Computed values

A surface Si atom (bonded to 3 Si, and to Si of the adsorbate; level with the adsorbate-free surface's top heavy atom) beside the adsorbed product of the step Si-H* + SiH3(NiPr2) → Si-SiH3* + HNiPr2 on H–Si(100)(2×1) with one Si–H bond per dimer atom (coverage = 0.85/nm2) was studied in PBEsol ΔSCF on r2SCAN+rVV10 geometries (remark: its lab check passed, but had no case like this; the product may have lower forms), where its Si 2p3/2 binding energy (referenced to the vacuum level of the adsorbate-free surface, calibrated to one measured line) equals 104.09 eV and its Si 2p3/2 CLS relative to the substrate component equals 0.10 eV.